Simulation summary

compound  space group  theory  electron effective mass along the a axis [m_e]
V₄CaO₁₀  Pmm2, orthorhombic  r2SCAN+U  1.8